When an O atom (bonded to 2 Ga and 2 Zn; to 2 Ga and 1 Zn without the defect; 3.32 Å from the defect) at interstitial H (charge -1; as H on metal; nearest metals Zn at 1.6 Å, Ga at 2.0 Å, Zn at 3.0 Å, Zn at 3.1 Å and In at 3.2 Å) in low-density a-InGaZnO4 model with ρ = 5.53 g·cm⁻³ is calculated with LAK on r2SCAN geometries (remark: such values missed their lab check; a learned potential made the glass; usually not the lowest form at this charge), the quadrupole coupling C_Q of ¹⁷O is 4.00 MHz.
When an O atom (bonded to 3 In and 1 Ga; 3.55 Å from the defect) at interstitial H (charge +1; as a hydroxyl; nearest metals Ga at 2.4 Å, In at 2.7 Å, In at 2.8 Å, Ga at 3.1 Å and Ga at 3.3 Å) in amorphous In-Ga-O with In:Ga = 1:1 is calculated with HSE06 on r2SCAN geometries (remark: such values missed their lab check; a learned potential made the glass), the quadrupole coupling C_Q of ¹⁷O is -2.54 MHz.